Computed values

Y$_{5}$Ag$_{2}$In (#140), neutral missing In atom (v$_\text{In}$), calculated in a cell of 32 atoms; r2SCAN+D3(BJ)-ATM; density of electronic states g(E) within roughly 0.4 eV on either side of the Fermi level: 1.067 states/eV per atom